Q: What does r2SCAN meta-GGA give for Ba2Mg4InGa3 (P-4m2)?
A: The elastic constant C$_{11}$ is 69.0 GPa, the elastic constant C$_{12}$ is 15.3 GPa, the elastic constant C$_{13}$ is 28.5 GPa, the elastic constant C$_{33}$ is 59.6 GPa, the elastic constant C$_{44}$ is 17.5 GPa and the elastic constant C$_{66}$ is 20.4 GPa.

Task: estimate the r2SCAN meta-GGA result for tetragonal ZrTiRh$_4$Zn$_2$ (P4/mmm, no. 123).
Answer: plasma energy ħω_p 2.66 eV, RMS Fermi velocity 5.08 ×10⁵ m/s, ρ$_0$ × λ 37.4 ×10⁻¹⁶ Ω m², minimum plasma energy ħω_p 2.50 eV, plasma frequency along the direction where it is highest 2.94 eV and resistivity–mean free path product along the best axis 29.4 ×10⁻¹⁶ Ω m²

Task: estimate the r2SCAN meta-GGA result for tetragonal NbNi$_{12}$Sn$_3$ (P4/mmm, no. 123).
Answer: bare Drude plasma energy 2.03 eV, unscreened plasma energy (minimum over polarisation directions) 1.25 eV, lowest plasmon energy 16.47 eV, plasmonic FOM (−Re ε/Im ε) at 633 nm 0.42, fraction of incident sunlight absorbed by an opaque specimen 36 % and visible transmittance T$_{vis}$ at a film thickness of 10 nm 22 %

Q: What does HSE06 hybrid DFT give for monoclinic Rb$_2$NpI$_4$Cl$_2$ (C2/m, no. 12)?
A: The calculated band-gap energy is 2.28 eV.